Calculated properties

Q: What does HSE06 (partly with r2SCAN force constants) + T-matrix give for a niobium atom occupying a carbon lattice site in 3C-silicon carbide (charge +1, Nb relaxed off the site) (remark: not checked against measurements; the defect's scattering is probably a little low; a charged defect's resonance can depend on the cell's size; from a small supercell, whose images affect the defect strongly)?
A: The lowest phonon scattering resonance frequency (sharp or broad) from phase-shift analysis is 4.2 THz.